First-principles data

[DFT-HSE06] orthorhombic NiRhIrTa (Pmmm), on the lattice of HfIrRhNi: density of states N(E) averaged over approximately E_F ± 0.2 eV = 0.182 states/eV per atom, spin polarization ratio near the Fermi energy = -42.02 %, highest spin moment of any atom = 0.794 Bohr magnetons
[optB88-vdW] orthorhombic Sn₂InAg (Pmm2) (remark: doubtful): density of states N(E) averaged over approximately E_F ± 0.2 eV = 0.373 states/eV per atom
[DFT-r2SCAN] W2B3 (Imm2): density of states N(E) averaged over approximately E_F ± 0.2 eV = 0.252 states/eV per atom, ħω_p (directional average) = 5.644 eV, directionally averaged resistivity–mean free path product = 10.86 10⁻¹⁶ Ω m²
[DFT-r2SCAN] tetragonal CuPd₂Fe (P4/mmm): density of states N(E) averaged over approximately E_F ± 0.2 eV = 0.574 states/eV per atom, average electron speed at the Fermi level = 5.037 10⁵ m/s, spin polarization ratio near the Fermi energy = -56.70 %, highest spin moment of any atom = 3.364 Bohr magnetons
[DFT-PBEsol] AgCuFe2O4 (P-6m2): density of states N(E) averaged over approximately E_F ± 0.2 eV = 0.848 states/eV per atom, spin polarization ratio near the Fermi energy = -90.27 %, G_VRH = 23.58 GPa, Hill Young's modulus E_H = 67.61 GPa, second-order elastic constant C11 = 187.6 GPa, second-order elastic constant C12 = 171.6 GPa
[DFT-HSE06] hexagonal ordered Sn₀.₅Ge₀.₅ (P-6m2), -1.5% uniaxial strain along [0001]: density of states N(E) averaged over approximately E_F ± 0.2 eV = 0.019 states/eV per atom
[DFT (LDA)] Ti3Ir2NiAl3 (P-62m), +1.5% biaxial strain in the (0001) plane: density of states N(E) averaged over approximately E_F ± 0.2 eV = 0.480 states/eV per atom, strain energy per atom = 6.569 meV per atom, ⟨σ_∥⟩ (tension positive) = 4.763 GPa
[DFT-r2SCAN] tetragonal NiMgP (I4/mmm): density of states N(E) averaged over approximately E_F ± 0.2 eV = 0.232 states/eV per atom, ħω_p (directional average) = 3.961 eV, Drude ħω_p (ab-plane component) = 4.495 eV, c-axis unscreened plasma energy = 2.580 eV, directionally averaged resistivity–mean free path product = 20.58 10⁻¹⁶ Ω m², basal-plane resistivity scaling figure of merit (ρ_0λ) = 16.49 10⁻¹⁶ Ω m²
[AM05] γ-molybdenum monocarbide, -1% biaxial strain in the (0001) plane: density of states N(E) averaged over approximately E_F ± 0.2 eV = 0.206 states/eV per atom, average electron speed at the Fermi level = 5.754 10⁵ m/s, strain energy per atom = 5.479 meV per atom, ⟨σ_∥⟩ (tension positive) = -8.418 GPa
[vdW-DF2] rhombohedral ZnP₂Te (R3m) (remark: doubtful: it relaxed to a cell whose proportions differ from the given one's by over 8%): density of states N(E) averaged over approximately E_F ± 0.2 eV = 0.504 states/eV per atom, average electron speed at the Fermi level = 3.225 10⁵ m/s
[DFT-PBEsol] cubic AgCuSrBa (F-43m), on the lattice of BaSrPdAg: density of states N(E) averaged over approximately E_F ± 0.2 eV = 0.747 states/eV per atom, average electron speed at the Fermi level = 4.837 10⁵ m/s, ħω_p (directional average) = 4.433 eV, directionally averaged resistivity–mean free path product = 13.28 10⁻¹⁶ Ω m²
[WC] trigonal ZrHfO (P3m1), +2.4% shear strain between [0001] and [1-100]: density of states N(E) averaged over approximately E_F ± 0.2 eV = 0.282 states/eV per atom, average electron speed at the Fermi level = 5.443 10⁵ m/s